r²SCAN gives monoclinic Ca1 Mg1 O6 Si2 (C2/c, No. 15) an elastic constant (C46) of 5.9 GPa.
r²SCAN predicts that monoclinic Ag1 S4 Sn2 Y1 (P2/m, No. 10) has an elastic constant (C46) of 7.6 GPa.
r²SCAN predicts that CaLaCu4 (Immm) has an elastic constant (C44) of 19.8 GPa, an elastic constant (C55) of 18.7 GPa and an elastic constant (C66) of 14.2 GPa.
r²SCAN gives triclinic Ag2 Cd1 Ga2 S8 Zn3 (P1, No. 1) an elastic constant (C45) of -0.1 GPa, an elastic constant (C46) of 0.1 GPa and an elastic constant (C56) of 0.0 GPa.
r2SCAN+rVV10 predicts that triclinic C9H10ClNO2 (P-1, No. 2) has an elastic constant (C24) of 1.0 GPa, an elastic constant (C25) of 4.0 GPa, an elastic constant (C26) of 7.7 GPa, an elastic constant (C34) of -2.6 GPa, an elastic constant (C35) of 6.3 GPa and an elastic constant (C36) of 3.1 GPa.
r²SCAN predicts that monoclinic Mg3 S8 Sc4 (C2/m, No. 12) has an elastic constant (C11) of 171 GPa, an elastic constant (C12) of 35.0 GPa, an elastic constant (C13) of 36.8 GPa, an elastic constant (C22) of 173 GPa, an elastic constant (C23) of 36.4 GPa and an elastic constant (C33) of 164 GPa.
r2SCAN+rVV10 gives triclinic C28H40NiO2P2 (P-1, No. 2) an elastic constant (C24) of 3.1 GPa, an elastic constant (C25) of 1.1 GPa, an elastic constant (C26) of 0.2 GPa, an elastic constant (C34) of 1.6 GPa, an elastic constant (C35) of 1.6 GPa and an elastic constant (C36) of -0.9 GPa.
r2SCAN+rVV10 gives Cd(CH4N2S)2(SCN)2·2H2O (P-1) an elastic constant (C24) of -1.6 GPa, an elastic constant (C25) of 0.3 GPa, an elastic constant (C26) of -1.7 GPa, an elastic constant (C34) of -5.4 GPa, an elastic constant (C35) of 1.3 GPa and an elastic constant (C36) of 0.7 GPa.
r2SCAN+rVV10 predicts that orthorhombic Sn1 Te3 Y4 (Cmmm, No. 65) has an elastic constant (C44) of 23.0 GPa, an elastic constant (C55) of 70.2 GPa and an elastic constant (C66) of 22.3 GPa.
r²SCAN predicts that monoclinic Co2 Mg3 Sc4 (P2/m, No. 10) has an elastic constant (C46) of -6.0 GPa.
r²SCAN gives trigonal In2 Mg1 Sr1 Zn2 (P-3m1, No. 164) an elastic constant (C11) of 98.5 GPa, an elastic constant (C12) of 45.0 GPa, an elastic constant (C13) of 22.1 GPa, an elastic constant (C33) of 66.3 GPa, an elastic constant (C44) of 7.9 GPa and an elastic constant (C14) of -7.3 GPa.
r²SCAN predicts that tetragonal Al2 In1 Zr2 (P4/mbm, No. 127) has an elastic constant (C11) of 177 GPa, an elastic constant (C12) of 67.7 GPa, an elastic constant (C13) of 79.5 GPa, an elastic constant (C33) of 146 GPa, an elastic constant (C44) of 101 GPa and an elastic constant (C66) of 73.2 GPa.
r²SCAN predicts that Mg2NbNi3Sb3 (Cc) has an elastic constant (C46) of 0.0 GPa.
r²SCAN gives monoclinic Al11 La1 Pd1 (C2/m, No. 12) an elastic constant (C44) of 52.8 GPa, an elastic constant (C55) of 36.1 GPa, an elastic constant (C66) of 47.2 GPa, an elastic constant (C15) of -2.4 GPa, an elastic constant (C25) of -11.3 GPa and an elastic constant (C35) of 5.3 GPa.
r2SCAN+rVV10 gives RbMgScTe3 (P21/m) an elastic constant (C46) of 3.4 GPa.
r²SCAN gives tetragonal Ca12 Sr1 (I4/mmm, No. 139) an elastic constant (C11) of 29.9 GPa, an elastic constant (C12) of 9.4 GPa, an elastic constant (C13) of 9.9 GPa, an elastic constant (C33) of 26.3 GPa, an elastic constant (C44) of 6.7 GPa and an elastic constant (C66) of 5.9 GPa.
r²SCAN gives orthorhombic Co4 Fe1 Zn1 (Cmmm, No. 65) an elastic constant (C11) of 329 GPa, an elastic constant (C12) of 159 GPa, an elastic constant (C13) of 41.9 GPa, an elastic constant (C22) of 229 GPa, an elastic constant (C23) of 156 GPa and an elastic constant (C33) of 332 GPa.
r2SCAN+rVV10 predicts that SrAgSbSe3 (P21/m) has an elastic constant (C11) of 50.0 GPa, an elastic constant (C12) of 31.0 GPa, an elastic constant (C13) of 33.0 GPa, an elastic constant (C22) of 91.3 GPa, an elastic constant (C23) of 30.2 GPa and an elastic constant (C33) of 81.5 GPa.
r²SCAN predicts that triclinic Cu1 F1 Nb1 O3 (P-1, No. 2) has an elastic constant (C45) of -14.8 GPa, an elastic constant (C46) of 0.4 GPa and an elastic constant (C56) of -1.3 GPa.
r2SCAN+U+rVV10 gives cubic C3H3MnNaO6 (P213, No. 198) an elastic constant (C11) of 36.6 GPa, an elastic constant (C12) of 5.7 GPa and an elastic constant (C44) of 8.4 GPa.
r2SCAN+rVV10 gives monoclinic Cl6 Cs1 I1 (C2/c, No. 15) an elastic constant (C46) of 0.3 GPa.
r2SCAN+rVV10 predicts that Ba2SeF2 (I4/mmm) has an elastic constant (C11) of 95.4 GPa, an elastic constant (C12) of 20.7 GPa, an elastic constant (C13) of 31.1 GPa, an elastic constant (C33) of 83.5 GPa, an elastic constant (C44) of 17.2 GPa and an elastic constant (C66) of 18.3 GPa.
r²SCAN gives tetragonal Al2 In1 Ni9 (P4/mmm, No. 123) an elastic constant (C11) of 260 GPa, an elastic constant (C12) of 158 GPa, an elastic constant (C13) of 158 GPa, an elastic constant (C33) of 255 GPa, an elastic constant (C44) of 131 GPa and an elastic constant (C66) of 136 GPa.
r²SCAN gives monoclinic Ag3 K1 Se2 (C2/m, No. 12) an elastic constant (C44) of 12.1 GPa, an elastic constant (C55) of 9.5 GPa, an elastic constant (C66) of 10.3 GPa, an elastic constant (C15) of -0.7 GPa, an elastic constant (C25) of 3.0 GPa and an elastic constant (C35) of 3.0 GPa.